thermally activated ALD of ruthenium on Ru(0001) using Ru(η6-C6H5Et)(η4-1,3-C6H8)/N2H4 cycles, doses: 10 Pa for 2 s then 100 Pa for 10 s, with 5 s purges, PhEt: ethylbenzene, chd: 1,3-cyclohexadiene by a mean-field microkinetic model on RPBE//rev-vdW-DF2 (worse than guessing on published processes) (remark: this model missed its lab check; the model has no sink for the precursor's carbon, so any that stays limits growth; no growth of Ru; that may be false, as this functional puts deposition too far uphill) → net Ru growth per cycle (100 °C) 0.00 atoms/nm², net Ru growth per cycle (200 °C) 0.00 atoms/nm², net Ru growth per cycle (300 °C) 0.00 atoms/nm², net Ru growth per cycle (400 °C) 0.00 atoms/nm²